First-principles data

## Ni6Sb (P4/mmm), Co substituting for Ni (site 2 of 3), 1 in 24
MS1 results
remark: doubtful: it includes the strain energy of another functional's geometry
energy of substitution: -0.14 eV

## CoAgAl (I4mm), (110) surface, 8.2 Å film
MACE-MPA-0 (machine-learned potential) results
surface energy γ: 1.40 J m⁻²

## Mo2V2S5Se3 (Pm), Nb substituting for V (next to 1 S and 5 Se), 1 in 4
r²SCAN+rVV10 results
energy of substitution: -0.38 eV

## AlSb (F-43m), Ru substituting for Al, 1 in 16
PBEsol results
calculated largest eigenvalue gap in the neighborhood of the Fermi level: 0.309 eV
calculated HOMO-LUMO energy gap ΔE$_{HL}$: 0.000 eV
experiment: undoped AlSb (F-43m): band gap = 1.6 eV (300 K)

## FeLaCa$_{2}$O$_{6}$ (R-3, #148)
LDA results
remark: not the ground state
maximum spin magnetic moment on a single atom: 2.232 μB

## Bi$_{2}$AuY (P4/mmm, #123), neutral Au-on-Bi antisite defect, 32-atom supercell, elemental reference states
vdW-DF2 results
remark: doubtful: it includes the strain energy of another functional's geometry
E$_{f}$: -0.91 eV

## (100)-oriented Cu$_{3}$Ni$_{4}$ surface (I4/mmm, #139), 4.9 Å thick layer
HSE06 results
calculated band gap: 0.00 eV

## ZrSnS4 (Cm), sheet, 4 layers
r²SCAN+SOC results
valence band maximum below the vacuum level: 6.86 eV

## SnCdSb$_{2}$ (I-42d, #122)
PET-MAD-S 1.6 (machine-learned potential) results
formation energy from the elements: -0.09 eV atom⁻¹

## OsLi$_{4}$H$_{6}$ (R-3c, #167), neutral Os-site vacancy, 44 atoms per supercell
PBEsol results
total spin magnetic moment of the cell: 2 μB
maximum spin magnetic moment on a single atom: 0.556 μB

## Al$_{2}$Ga$_{2}$PtIr$_{3}$Zr$_{4}$ (Imm2, #44)
r²SCAN results
formation energy from the elements: -0.94 eV atom⁻¹

## RbCs$_{3}$Te$_{2}$Cl$_{8}$Br$_{4}$ (P-4m2, #115)
PET-MAD-S 1.6 (machine-learned potential) results
volume: 33.7 Å3/atom

## Ag$_{2}$Au$_{5}$Pd$_{2}$, (001)-cut slab, film thickness ~8 Å, plane indexed on the ordered lattice, Cu replacing the outermost Au atoms
HSE06 results
work function Φ: 4.28 eV

## LiO2Cl (P42/ncm), sheet, 3 layers
HSE12s results
calculated minimum direct band gap: 4.849 eV

## LaHfRh2 (P4/mmm), (110) surface, 4.6 Å film
PBEsol results
work function Φ: 3.30 eV

## MgRuGa2 (P21/c)
LDA results
remark: doubtful: it includes the strain energy of another functional's geometry
formation energy from the elements: -0.34 eV atom⁻¹

## MoNi5 (P-62m), (10-10) surface, 11.3 Å film
PBEsol results
work function Φ: 4.89 eV

## Pt$_{4}$Rh$_{4}$Ru (I4/mmm, #139)
PET-OMat-S (machine-learned potential) results
remark: without LO-TO splitting
highest optical phonon frequency at Γ: 210 cm-1

## MnAlSi (P4/nmm), (100) surface, 9.5 Å film
optB86b-vdW results
density of states within about 0.2 eV of the Fermi energy: 0.570 states/eV per atom
spin polarisation near the Fermi level: -14.96 %
maximum spin magnetic moment on a single atom: 2.274 μB

## CdZnS2 (Pna21), (010) surface, 11.9 Å film
vdW-DF2 results
electron affinity: 4.61 eV

## (11-20)-oriented Ga$_{2}$In$_{3}$As$_{2}$Sb$_{3}$ surface (R3m, #160), 6.6 Å thick layer
SOGGA results
remark: doubtful: it includes the strain energy of another functional's geometry
surface energy γ: 0.54 J m⁻²

## (001)-oriented HfCs$_{2}$Cl$_{4}$Br$_{2}$ surface (C2/m, #12), 12.2 Å thick layer
HSE06 results
calculated band gap: 5.08 eV

## Sn$_{2}$HfGeO$_{8}$ (Cmmm, #65), neutral Hf-on-Sn antisite defect, 24 atoms per supercell
HSE06 results
calculated largest eigenvalue gap in the neighborhood of the Fermi level: 4.005 eV
calculated HOMO-LUMO energy gap ΔE$_{HL}$: 4.005 eV

## MgAlGaSnAs4 (I-4)
r²SCAN results
shear sound speed (polycrystalline): 2.740 km/s
Debye temperature from elastic constants: 310.3 K